Simulation summary

r²SCAN run on orthorhombic MoCo5 in Cmmm, (100) plane strained biaxially by -3% (remark: doubtful) finished: energy relative to the unstrained cell = 18.02 meV/atom